DFT results

- quartz (SiO₂) [No. 154], germanium atom occupying a silicon lattice site paired with an aluminum atom occupying a silicon lattice site, charge 0, spin 1/2, about C1 symmetry, nucleus: Si with 4 O at 1.59 to 1.62 Å, 3.5 Å from the atom with the most spin: HSE (remark: HSE06, which gave the structure, may spread the hole too far; the isotropic part lacks core polarization) Fermi-contact hyperfine coupling a for silicon-29 2.41 MHz, anisotropic ²⁹Si hyperfine constant b (A∥ = a + 2b) -0.32 MHz
- amorphous InGaZnO₄ with a low mass density of 4.75 g cm⁻³, O atom (bonded to 1 In and 3 Zn at 2.00 to 2.20 Å), undefected host, quenched structure no. 3: r²SCAN (remark: such values missed their lab check; a learned potential made the glass) oxygen-17 quadrupolar coupling C_Q 4.55 MHz, η_Q 0.65
- neutral In–O bond hydrolysis in InF₂(H₂O)–OIn(OH)₂(H₂O) (In₂O₃ cluster model) in water, microsolvated by 3 additional waters, hydrolysis in pure water: ωB97M-V/SMD//B3LYP-D4 (remark: this method missed its lab check; the metal has fewer neighbors than in many solids, so may react far more easily than its film; the metal may hold too few waters; ωB97M-V's barriers on metals are below measured ones; forms with a further bridge, which can be much lower, were left out) free energy of activation ΔG_act (25 °C, max. rise from reactants or any prior minimum) 52.5 kJ mol⁻¹, log10 of the pseudo-first-order Eyring rate constant per bond in s⁻¹ at 25 °C in pure water 3.6
- the reaction cyclo[C(CH(CH3)2)CH2CH2CH(CH3)CH2CH2]* → cyclo[C(CH(CH3)2)CH2CH2CH(CH3)CH2CH]* + H* on Ru(10-15): harmonic transition-state theory on rev-vdW-DF2 (remark: this method missed its lab check on barriers) base-10 logarithm of the forward reaction rate constant in s⁻¹ at 200 °C 13.0, base-10 logarithm of the forward reaction rate constant in s⁻¹ at 300 °C 13.1, base-10 logarithm of the forward reaction rate constant in s⁻¹ at 400 °C 13.1, lg(k_rev/s⁻¹) at 300 °C, site-normalised, unit coverages 5.6